Calculated properties

- monoclinic CdClO2Sb [P2_1/m], (010) surface plane, t_film = 10.0 Å: vdW-DF3-opt1 IP 6.16 eV